Simulation summary

| crystal | space group | case | method | remark | result |
|---|---|---|---|---|---|
| Ag$_{4}$In intermetallic | R$\bar{3}$m, No. 166 | - | LDA | doubtful | density of states within about 0.2 eV of the Fermi level 0.317 states/eV per atom |
| rhombohedral KNbO3 | R3m | V substituting for Nb, 14.3% V | PBE0 | - | theoretical widest gap near the Fermi level 4.633 eV; theoretical gap between filled and empty levels 4.633 eV |
| ordered PbSe$_{0.5}$Te$_{0.5}$ | R3m, No. 160 | - | r²SCAN | - | volume 33.6 Å³/atom |
| tetragonal SrCuO$_{2}$ | - | rhenium dopant on a strontium site, 1 out of 8 | r2SCAN+D3(BJ) | doubtful: differences from other cells or methods may come from unequal k-meshes, smearings or other settings | largest spin moment on one atom 1.317 μB |